DFT results

We ran r2SCAN ΔSCF on an O atom (of a hydroxyl; neighbours In at 2.18 Å (which has 5 O), In at 2.30 Å (5 O), In at 2.35 Å (6 O); H at 0.977 Å; 0.98 Å from the defect) at interstitial H (charge +1; as a hydroxyl; nearest metals In at 2.6 Å, In at 2.6 Å, In at 2.7 Å, Ga at 2.8 Å and Ga at 2.8 Å) in reduced-density amorphous InGaZnO4 (ρ = 5.53 g cm⁻³) (remark: a learned potential made the glass; includes a lasting rearrangement of the glass; without the cell's charged background, about 0.2 eV higher per unit of positive charge) and found that its O 1s core-level binding energy shift relative to the O average in the defect-free film is 1.41 eV.